{"formula": "Nb2C", "sg": "P-3m1", "case": "(01-13) slab", "xc": "DFT (r2SCAN)", "surface energy per unit area [J/m²]": 2.79}
{"formula": "Zn7MgO8", "sg": "Cm", "case": "(001) slab", "xc": "DFT (r2SCAN)", "surface energy per unit area [J/m²]": 1.14}
{"formula": "Cu2MgCa2", "sg": "C2/c", "case": "(31-1) slab", "xc": "DFT (r2SCAN)", "surface energy per unit area [J/m²]": 0.80}
{"formula": "InEu3O", "sg": "Pm-3m", "case": "(100) slab", "xc": "DFT (r2SCAN)", "surface energy per unit area [J/m²]": 0.70}
{"formula": "In2Ba5O2", "sg": "C2/m", "case": "(111) slab", "xc": "r2SCAN+rVV10", "surface energy per unit area [J/m²]": 0.48}
{"formula": "InMg3", "sg": "P6_3/mmc", "case": "(20-21) slab", "xc": "r2SCAN+rVV10", "surface energy per unit area [J/m²]": 0.77}
{"formula": "Hg8Cd3RuTe12", "sg": "P1", "case": "(010) surface", "xc": "DFT (r2SCAN)", "surface energy per unit area [J/m²]": 0.20}
{"formula": "Ga2Fe6B", "sg": "Fm-3m", "case": "(311) slab", "xc": "DFT (r2SCAN)", "surface energy per unit area [J/m²]": 1.80}
{"formula": "AgTiZr", "sg": "I4mm", "case": "(105) slab", "xc": "DFT (r2SCAN)", "surface energy per unit area [J/m²]": 1.75}
{"formula": "Sc2RhIn", "sg": "Fm-3m", "case": "(110) surface", "xc": "DFT (r2SCAN)", "surface energy per unit area [J/m²]": 1.09}
{"formula": "Pt2Mo", "sg": "Immm", "case": "(110) slab", "xc": "DFT (r2SCAN)", "surface energy per unit area [J/m²]": 2.14}
{"formula": "SbTe2F6", "sg": "P-1", "case": "(111) slab", "xc": "r2SCAN+rVV10", "surface energy per unit area [J/m²]": 0.20}
{"formula": "TlMgBa3", "sg": "Pmc2_1", "case": "(111) slab", "xc": "r2SCAN+rVV10", "surface energy per unit area [J/m²]": 0.53}
{"formula": "Sn2ZnCdAs4", "sg": "I-4", "case": "(101) slab", "xc": "r2SCAN+rVV10", "surface energy per unit area [J/m²]": 0.78}
{"formula": "MnCd3Hg8Te12", "sg": "P1", "case": "(101) slab", "xc": "r2SCAN+rVV10", "surface energy per unit area [J/m²]": 0.35}
{"formula": "Zn8In7Al8SbO32", "sg": "C2/m", "case": "(001) surface", "xc": "DFT (r2SCAN)", "surface energy per unit area [J/m²]": 1.20}
{"formula": "Ni7Nb2", "sg": "C2/m", "case": "(130) slab, spin-paired calculation", "xc": "DFT (r2SCAN)", "surface energy per unit area [J/m²]": 2.54}
{"formula": "skutterudite Ru4PrSb12", "case": "(310) slab", "xc": "DFT (r2SCAN)", "surface energy per unit area [J/m²]": 1.00}
{"formula": "CdMg3Te4", "sg": "P-4m2", "case": "(114) slab", "xc": "r2SCAN+rVV10", "surface energy per unit area [J/m²]": 0.45}
{"formula": "Ag3AsS4", "sg": "I-42m", "case": "(101) surface", "xc": "DFT (r2SCAN)", "surface energy per unit area [J/m²]": 0.25}
{"formula": "Mg2TaN3", "sg": "C2/m", "case": "(10-1) surface", "xc": "DFT (r2SCAN)", "surface energy per unit area [J/m²]": 1.26}
{"formula": "GaCoFe14", "sg": "Cmmm", "case": "(001) slab", "xc": "DFT (r2SCAN)", "surface energy per unit area [J/m²]": 2.33}
{"formula": "Sc3Rh2Ga9", "sg": "Immm", "case": "(123) surface", "xc": "DFT (r2SCAN)", "surface energy per unit area [J/m²]": 1.25}
{"formula": "Fe13Mn3", "sg": "Amm2", "case": "(120) slab", "xc": "DFT (r2SCAN)", "surface energy per unit area [J/m²]": 2.23}
{"formula": "ScBiS3", "sg": "R3c", "case": "(0001) slab", "xc": "r2SCAN+rVV10", "surface energy per unit area [J/m²]": 0.69}
{"formula": "Ta4C3", "sg": "R3m", "case": "(10-11) slab", "xc": "DFT (r2SCAN)", "surface energy per unit area [J/m²]": 2.69}
{"formula": "Ta2Hf3Ge3", "sg": "P6_3/mcm", "case": "(10-12) slab", "xc": "DFT (r2SCAN)", "surface energy per unit area [J/m²]": 2.18}
{"formula": "TiSe5", "sg": "Cmcm", "case": "(010) slab", "xc": "r2SCAN+rVV10", "surface energy per unit area [J/m²]": 0.14}
{"formula": "wallisite (CuPbTlAs2S5)", "case": "(010) slab", "xc": "DFT (r2SCAN)", "surface energy per unit area [J/m²]": 0.17}
{"formula": "Pt5ZnP", "sg": "P4/mmm", "case": "(113) surface", "xc": "DFT (r2SCAN)", "surface energy per unit area [J/m²]": 1.60}
{"formula": "Au3Nb", "sg": "Pmmn", "case": "(201) slab", "xc": "DFT (r2SCAN)", "surface energy per unit area [J/m²]": 1.20}
{"formula": "Sn2NiPr", "sg": "Cmcm", "case": "(151) slab, spin-paired calculation", "xc": "DFT (r2SCAN)", "surface energy per unit area [J/m²]": 1.00}